First-principles data

Crystal	Symmetry	System	Theory	Result
triclinic VI<sub>5</sub>	P-1	at p = 6 GPa	DFT-LDA	mean density of states in a window of roughly ±0.4 eV centred on E<sub>F</sub> 0.708 states/eV per atom; spin polarisation near the Fermi level 37.05 %; maximum site-projected spin moment 0.732 μB
CsBe4Bi3	P4/mmm	-	r²SCAN	heat of formation 0.21 eV/atom
C6H16O14	P-1	at 8 GPa	HSE06+D3	calculated lowest direct bandgap 7.764 eV
WIr5	Amm2	-1.2% biaxial strain in the (100) plane	GGA-PBEsol	calculated E<sub>g</sub> 0.00 eV
AuCu3-type YSn3	Pm-3m	-	LAK	V/N 27.1 Å3/atom
tetragonal Y<sub>2</sub>NiAl<sub>4</sub>Ge<sub>2</sub>	I4/mmm	(110) biaxial strain, ε = -2.4%	r²SCAN	V/N 17.6 Å3/atom
trigonal ordered WSSe<sub>0.5</sub>Te<sub>0.5</sub>	P3m1	biaxially strained by -3% in the (0001) plane, cell otherwise fixed	GW (G₀W₀@LDA)	calculated lowest direct bandgap 1.732 eV
trigonal Sn<sub>3</sub>S<sub>3</sub>Se<sub>2</sub>Te	P3m1	(0001) biaxial strain, ε = +1.6%	r2SCAN+D3(BJ)	strain perpendicular to the (0001) plane -1.559 %
hexagonal V<sub>2</sub>MoSe<sub>6</sub>	P-6m2	+2% uniaxial strain parallel to [11-20]	r2SCAN+rVV10	avg. transverse strain ε<sub>T</sub> -0.426 %
hexagonal tantalum carbide	P-62m	(10-10) biaxial strain, ε = -1%	MACE-MPA-0 (machine-learned potential)	strain energy 2.509 meV atom⁻¹; average of the two in-plane principal stresses (tension taken as positive) -3.263 GPa
kesterite Cu<sub>2</sub>ZnGeTe<sub>4</sub>	-	at p = 4.5 GPa	vdW-DF2	V/N 28.2 Å3/atom
orthorhombic Co<sub>2</sub>Sn<sub>3</sub>Pb	Fmm2	in the Rh<sub>2</sub>Sn<sub>3</sub>Pb lattice	PET-OMat-S (machine-learned potential)	shear modulus (VRH average) 27.37 GPa; modulus of elasticity (Hill average) 70.05 GPa; isotropic Poisson ratio (VRH) 0.280; longitudinal sound speed in the polycrystalline material 3.148 km s⁻¹; isotropic aggregate V<sub>S</sub> 1.741 km s⁻¹; θ<sub>D</sub>^el 209.7 K
Zn4TeSSe2	P1	-	PET-OMat-S (machine-learned potential)	shear modulus (VRH average) 25.63 GPa; modulus of elasticity (Hill average) 66.24 GPa; frequency of the highest optical mode at Γ in the computed cell 278.2 cm^-1; energy difference ΔE with respect to the Pm arrangement having 62% dissimilar-atom pairs -3.710 meV atom⁻¹; isotropic Poisson ratio (VRH) 0.292; longitudinal sound speed in the polycrystalline material 4.189 km s⁻¹
zircon-type bismuth vanadate	-	+0.75% uniaxial strain parallel to [001]	HSE	calculated E<sub>g</sub> 3.84 eV
InGeTe2	P4/mmm	-	SevenNet-0 (machine-learned potential)	heat of formation -0.21 eV/atom
VCo2Pb	I4/mmm	on the lattice of VCo2Ge	DFT-LDA	mean density of states in a window of roughly ±0.2 eV centred on E<sub>F</sub> 1.492 states/eV per atom; mean carrier speed at the Fermi energy 1.532 10⁵ m/s; spin polarisation near the Fermi level -13.87 %; maximum site-projected spin moment 0.443 μB